Computed values

[r²SCAN+rVV10] α-cristobalite SiO2(101) with 4.9 single silanols per nm², reaction O-H* + O-Zr(NMe2)3* → (O)2Zr(NMe2)2* + HNMe2 (later ligand exchange; following O-H* + Zr(NMe2)4 → O-Zr(NMe2)3* + HNMe2; the grafted Zr is bonded to one O and one OH of the surface), 1.63 nm² cell (remark: this method missed its lab check on barriers; the starting surface has a lower form): activation barrier = 0.02 eV, reverse barrier (from the adsorbed products) = 1.16 eV, overall barrier (largest rise from any state to a later one, desorption included) = 0.96 eV